| Formula | Case | Functional | Remark | Isotropic part of the nitrogen-14 hyperfine tensor [MHz] | ¹⁴N anisotropic hyperfine constant b (A∥ = a + 2b) [MHz] |
|---|---|---|---|---|---|
| AlN | vacancy-Li pair (Vac_N–Li_Al), charge +2, spin 1/2, about Cs symmetry, nucleus: N with 4 Al at 1.89 to 1.90 Å, 2.9 Å from the atom with the most spin, mean of 2 alike | r2SCAN on HSE06 geometries | in a test radical the isotropic part was over 25% off the all-electron value | 4.03 | 2.94 |